Computed values

formula	symmetry	case	functional	total spin moment per cell [Bohr magnetons]	largest local magnetic moment (spin contribution) [Bohr magnetons]
CaMgSc4O8	R3m	Ag substituting for Ca, 1 in 4	r2SCAN	1	0.450